DFT results

Task: estimate the rev-vdW-DF2//r2SCAN+rVV10 result for a neutral Ge atom on In's site in clean InP (110) (in-plane supercell area 1.47 nm²) (remark: r2SCAN+rVV10 missed its lab check; may include the trapping of the dopant's carrier).
Answer: total-energy difference E<sub>surface</sub> layer − E<sub>6th</sub> layer -0.48 eV, segregation energy from the sixth atomic layer to the second atomic layer, negative if favourable -0.16 eV, E(layer 3) − E(layer 6) -0.11 eV and E<sub>seg</sub>(6→4), negative = favourable -0.01 eV

Q: What does rev-vdW-DF2//r2SCAN+rVV10 give for a neutral Sn atom on In's site in clean InN (10-10) (in-plane supercell area 1.61 nm²) (remark: r2SCAN+rVV10 missed its lab check)?
A: The total-energy difference E<sub>surface</sub> layer − E<sub>6th</sub> layer is 0.08 eV, the segregation energy from the sixth atomic layer to the second atomic layer, negative if favourable is -0.41 eV, the E(layer 3) − E(layer 6) is 0.08 eV and the E<sub>seg</sub>(6→4), negative = favourable is -0.10 eV.